Computed values

| crystal | space group | method | volume [Å³/atom] |
|---|---|---|---|
| Sr3SnO4 | Cm | DFT-r2SCAN | 17 |
| Os₃IrB₄ | No. 187 | DFT-r2SCAN | 10 |
| GdGaO₂ | No. 11 | DFT-r2SCAN | 16 |
| Fe3Ni2 | C2/m | DFT-PBEsol | 11 |
| CuAu₅Se₃ | No. 164 | r2SCAN+rVV10 | 24 |
| Li₆Ba₆BeB₄₇ | No. 99 | DFT-r2SCAN | 10 |
| FeVS₂ | No. 15 | r2SCAN+rVV10 | 15 |
| Pt₃Zn₅Sn₂ | No. 164 | DFT-r2SCAN | 17 |